First-principles data

Crystal, Space group, Method, ε_elec from r2SCAN
barium pyrosulfate, C2, r2SCAN, 2.40
KCu3S2, C2/m, r2SCAN, 7.29
CsSr2Br5, I4/mcm, r2SCAN, 3.13
pretulite (scandium phosphate), -, r2SCAN, 3.55
larnite (dicalcium silicate), -, r2SCAN, 3.09
Cs2LiScI6, P-3m1, r2SCAN, 3.84
CaMgSi, Pnma, r2SCAN, 15.83
elpasolite Cs2NaLaF6, Fm-3m, r2SCAN, 2.24